DFT results

dissociation of adsorbed CH2CHNH2 into adsorbed CHCHNH2 and H on Ni/Si-terminated NiSi(010) (b < a < c setting) / r2SCAN+rVV10//rev-vdW-DF2 (remark: the same calculation in rev-vdW-DF2 missed its lab check) / barrier height from the adsorbed reactant to the transition state: 1.73 eV / transition-state energy referenced to the vapour-phase reactant: -1.10 eV